compound	space group	theory	least direct gap by evGW0 [eV]
AlKSiTeSe$_{3}$	P1	evGW0 from r2SCAN	3.92